| formula | space group | functional | remark | net spin moment [μ_B/atom] |
|---|---|---|---|---|
| orthorhombic Na2S | Pmm2, No. 25 | DFT-r2SCAN | - | 0.00 |
| tetragonal AgLaOS | P4/nmm, No. 129 | DFT-HSE06 | - | 0.00 |
| monoclinic NaClO2 | C2/c, No. 15 | DFT-r2SCAN | - | 0.00 |
| tetragonal Ra2BaI6 | I4/mmm, No. 139 | r2SCAN+rVV10 | - | 0.00 |
| monoclinic AuTlAs | P21/c, No. 14 | r2SCAN+rVV10 | - | 0.00 |
| KLaTiO4 | P21/m | DFT-r2SCAN | - | 0.00 |
| rhombohedral BaPb2I6 | R-3, No. 148 | r2SCAN+rVV10 | - | 0.00 |
| monoclinic BeBCN3 | P21/m, No. 11 | DFT-r2SCAN | - | 0.00 |
| orthorhombic PaMnSi2 | Pnma, No. 62 | DFT-r2SCAN | - | 0.00 |
| cubic MgO2 | - | r2SCAN+rVV10 | - | 0.00 |
| monoclinic Li6ZrWO8 | P2, No. 3 | DFT-r2SCAN | - | 0.00 |
| orthorhombic RbNiWCl6 | P2221, No. 17 | r2SCAN+U+rVV10 | - | 0.00 |
| orthorhombic UIrSi | Pnma, No. 62 | DFT-PBE | - | 0.00 |
| melilite-type Sr2MnGe2O7 | - | r2SCAN+U | - | 0.00 |
| tetragonal Tl3PbCl5 | P41, No. 76 | r2SCAN+rVV10 | - | 0.00 |
| cubic SmRh2In | Fm-3m, No. 225 | DFT-PBE | 4f moments left out | 0.00 |